Calculated properties

vacancy-ordered double perovskite Cl$_6$Cs$_2$Ti was studied in hybrid DFT (HSE06), where its calculated minimum direct band gap equals 3.645 eV.

MgSr2Zn (Fm-3m) was studied in DFT (PBEsol), where its theoretical density equals 3.502 g/cc, its mean nearest-neighbour distance equals 3.442 Å, its unit-cell edge length a equals 7.950 Å and its Sr-site bond length averaged over the 8 nearest neighbours equals 3.442 Å.

Within PBEsol+SOC, CaAl2S4 (I422) is found to have a formation enthalpy of -1.41 eV/atom.

Within rVV10, Bi3AsS6 (R3m) is found to have a lowest q = 0 optical phonon frequency ν$_{opt}$ (minus sign if imaginary) of -61.48 cm-1.